second intermediate in the aqueous cleavage of the Mo-O bond of MoO2(OH)-OMoO2OH (a cluster model of MoO3) by acetic acid, 3 further explicit waters, etchant at 1 mol/L, a path on which the metal first binds the new group; at this point: with the bond whole and a new group other than water on the metal | ωB97M-V/SMD//B3LYP-D4 | Mo–O(leaving group) Wiberg bond index 0.92
second reaction intermediate of Mo-O bond breaking in the wet etching of MoO3 by aqueous HF2⁻ (cluster model MoO2(OH)-OMoO2OH), 6 further explicit waters, etchant at 1 mol/L, a path on which the metal first binds the new group; at this point: with the bond whole and a new group other than water on the metal | ωB97M-V/SMD//B3LYP-D4 | Mo–O(leaving group) Wiberg bond index 0.69 | intrinsic atomic orbital (IAO) charge on the Mo center 1.94 e | leaving O atom charge (IAO) -0.82 e